With hybrid DFT (HSE06), we obtain for monoclinic Pt₃Te₂ in C2/c a calculated band gap including spin-orbit coupling of 0.00 eV.
With DFT (r2SCAN), we obtain for Y2IrSn in P21/m a calculated band gap including spin-orbit coupling of 0.00 eV.
With DFT (r2SCAN), we obtain for hexagonal BLaPtRh₃ in P6/mmm a calculated band gap including spin-orbit coupling of 0.00 eV.
Calculations on hexagonal BHf₅In₃ in P6₃/mcm with DFT (r2SCAN) yield a calculated band gap including spin-orbit coupling of 0.00 eV.
Calculations on tetragonal AsSeSn₂ in I4₁/amd with hybrid DFT (HSE06) yield a calculated band gap including spin-orbit coupling of 0.00 eV.
Calculations on W2Ru6B in Fm-3m with DFT (r2SCAN) yield a calculated band gap including spin-orbit coupling of 0.00 eV.
Calculations on Ba2AlIr3O12 in R-3m with DFT (r2SCAN) yield a calculated band gap including spin-orbit coupling of 0.00 eV.
Calculations on Ca3Pt8In in R3m with DFT (r2SCAN) yield a calculated band gap including spin-orbit coupling of 0.00 eV.